Simulation summary

crystal & symmetry & system & theory & remark & result \\
\hline
MAX-phase V₂GaC & - & Co_Ga, on 1 of 8 sublattice sites & r2SCAN & - & DOS within ~0.4 eV of E_F 0.564 states/eV per atom; spin polarization P close to the Fermi level -2.66 %; net μ_spin per cell 1.702 μB; maximum local spin moment 1.932 μB \\
Ta₅Nb₃C₄ & Cm, no. 8 & - & PBEsol & - & DOS within ~0.4 eV of E_F 0.366 states/eV per atom \\
TiPt₂Se₃Te₃ & P3m1, no. 156 & - & optPBE-vdW & - & DOS within ~0.4 eV of E_F 0.485 states/eV per atom; spin polarization P close to the Fermi level 23.71 %; maximum local spin moment 0.331 μB \\
fluorite plutonium dioxide & - & neutral V_O, 24-atom simulation cell & r2SCAN & doubtful: the cells may be in different spin or electronic states, so their differences needn't come from the stated change & DOS within ~0.4 eV of E_F 0.534 states/eV per atom \\